Simulation summary

Formula	Space group	Method	Splitting of the top two valence bands [eV]
BaPd2Se4	P21/m	r2SCAN+rVV10	0.02
Mg2ZnSb2	P3m1	r²SCAN	0.00
HgCd2O2Cl2	C2/m	r²SCAN	0.15
Cu2ZnSiTeSe3	Cm	r²SCAN	0.04
ordered In1.5Ga0.5O3	Cmc2_1	r²SCAN	0.18
Mg3TeO6	P2_1/c	r²SCAN	0.00
α-Sr3(PO4)2	R-3m	r²SCAN	0.00
Li3Mg2SbS6	C2/m	r²SCAN	0.02
Fr2TlF5	P4/mmm	r²SCAN	0.33
NaGaMo2O8	C2/c	r²SCAN	0.00
Sr2CeZrO6	P2_1/c	r²SCAN	0.00
Ra6ThO8	Fm-3m	r²SCAN	0.00
CsPaSb2	R-3m	r2SCAN+rVV10	0.00
Tl3TbAs2O6	P-3m1	r²SCAN	0.04
ordered In0.875Al0.125Sb	F-43m	r2SCAN+rVV10	0.00
CsYZnTe3	Cmcm	r2SCAN+rVV10	0.13